Al(iPr-amd)Cl adsorbed on Al/Cu-terminated θ-CuAl2(101), iPr-amd: N,N'-diisopropylacetamidinate by rev-vdW-DF2 => shortest bond from adsorbate Al to surface Cu 2.34 Å, shortest bond from adsorbate Al to surface Al 2.93 Å, shortest bond from adsorbate N to surface Al 2.10 Å, Al-C bond length within the adsorbate 2.44 Å, longest C-C bond length within the adsorbate 1.53 Å, longest Al-N bond length within the adsorbate 2.06 Å